Computed values

Formula; Symmetry; Case; Functional; Remark; Result
CdZn2SSe2; Imm2; -; r2SCAN; -; "lattice constant a 4.049 Å; lattice constant b 12.10 Å; lattice constant c 5.768 Å; density 5.090 g/cm³; mean distance to the nearest neighbour 2.410 Å"
InAlPSb; P3m1, trigonal; in the unit cell of InGaPSb; PBEsol; -; "shear modulus (Hill average) 28.61 GPa; Young's modulus (Hill average) 74.38 GPa; elastic constant C11 103.9 GPa; elastic constant C12 45.42 GPa; elastic constant C13 33.25 GPa; elastic constant C33 125.7 GPa"
Mg-Y-Pt compound Mg₂Y₂Pt₃; R3̄m, rhombohedral; -; PET-OMat-S (machine-learned potential); -; volume 21.1 Å³ per atom
In5B3As5Sb3; R3m; -; PET-OMAD-S (machine-learned potential); -; volume 24.3 Å³ per atom
Ti-Ir compound TiIr₂; Cmcm, orthorhombic; -; PBEsol+DMFT; -; "largest lasting moment of a d shell in the paramagnet 0.094 μB; largest instantaneous moment of a d shell 1.571 μB; mass enhancement of the quasiparticles 1.044"
cerium phosphide (CeP₅); P2₁/m, monoclinic; -; BEEF-vdW; doubtful; energy of formation -0.55 eV per atom
W-Ir-Cu-Ni compound W₂Ir₄CuNi; P4/nmm, tetragonal; (001)-plane biaxial strain: -1.5%; PET-OMAD-S (machine-learned potential); -; "energy relative to the unstrained cell 8.030 meV/atom; mean in-plane stress, positive in tension -6.522 GPa"
Nb-Pt-Ga compound NbPt₆Ga; P4/mmm, tetragonal; -; HSE06; -; volume 15.2 Å³ per atom
rhodium cobalt carbide (RhCo₃C); Pm3̄m, cubic; in the unit cell of RhCo₃N; SCAN+rVV10; -; "density of states within about 0.2 eV of the Fermi level 0.769 states/eV per atom; spin polarisation near the Fermi level -64.65 %; largest spin moment on one atom 1.816 μB"
BaIrSiO6; P312; on the lattice of BaIrGeO6; TM; -; "density of states within about 0.2 eV of the Fermi level 0.388 states/eV per atom; spin polarisation near the Fermi level 31.39 %; largest spin moment on one atom 1.293 μB"
Ni-Au-Cu-Sn compound NiAu₂CuSn₂; Immm, orthorhombic; -; PBEsol; -; density of states within about 0.2 eV of the Fermi level 0.428 states/eV per atom
TaNb2W4Ru; R-3m; -; MACE-MPA-0 (machine-learned potential); -; energy of formation 0.00 eV per atom